Computed values

Calculations on SnMnCu2Te4 (I-42m, no. 121) with r2SCAN+rVV10 (remark: may be too low, without LO-TO splitting) yield a highest phonon frequency ω_max of 211 cm^-1.

With r²SCAN, we obtain for Ba3Si6O9N4 (P3, no. 143) a highest phonon frequency ω_max of 1105 cm^-1, a highest LO phonon frequency at Γ of 1105 cm^-1, a first moment of the normalized phonon density of states of 484 cm^-1, a Debye temperature θD from the average phonon frequency of 929 K, a largest gap in the vibrational density of states (VDOS) of 114 cm^-1 and a vibrational energy at 0 K of 90.1 meV atom⁻¹.